formula  space group  theory  volume [Å³ per atom]
Lu2OsReRu8Sn5Ta3  Pmm2  r2SCAN meta-GGA  16.5
Nb2S  P4/nmm  r2SCAN meta-GGA  17.6
Al2As4CdSn  I-4  r²SCAN+rVV10  25.1
Ba4O12Ta3Ti  P4/mmm  DFT (PBEsol)  13.3